Sr3Hg (space group Fm-3m) (on the lattice of Sr3In) was studied in PBE+D3, where its computed band gap equals 0.00 eV.